[MACE-MPA-0 (machine-learned potential)] rhombohedral Ba8IrSr6 [R-3, no. 148], V(Sr)⁰ center, 30-atom cell, from the pure elements: E_form = 0.8 eV
[HSE06] beta-Ag2HgI4, V(Hg)⁰ center, 35-atom cell, from the pure elements (remark: doubtful: it includes the strain energy of another functional's geometry): E_form = 3.0 eV